DFT results

Zr₉S₂(101) on top of ZnSnF₆(01-12); r²SCAN+rVV10; minimum atom–atom distance between film and substrate: 2.03 Å; dipole potential step across the interface: -2.37 eV
Pt₅Se₄(001) contact on CaH₂(100); r²SCAN+rVV10 with HSE06 band edges (remark: this method failed a lab check: a barrier's change between two metals on one substrate); Schottky barrier height for electrons: 2.21 eV; Schottky barrier height for holes: 1.91 eV
Si(111) covered by CuScO₂(10-10), coincidence cell 2; r²SCAN+rVV10 with HSE06 band edges; VBO (CuScO₂ relative to Si): -1.39 eV; CBO (CuScO₂ relative to Si): 1.15 eV
Pb(111)/single-layer WSSe (S side down) junction; r²SCAN+rVV10 with HSE06 band edges (remark: this method failed a lab check: a barrier's change between two contacts, against spectra); Schottky barrier height for electrons: 0.324 eV; Schottky barrier height for holes: 1.61 eV